DFT results

| Crystal | Case | Method | Total hafnium spin population [electrons] | Total oxygen spin population [electrons] | Total technetium spin population [electrons] |
|---|---|---|---|---|---|
| m-HfO2 | technetium replacing hafnium, +2 charge state, S = 1/2, symmetry close to C1 | PBEsol on HSE06 geometries | 0.03 | 0.27 | 0.71 |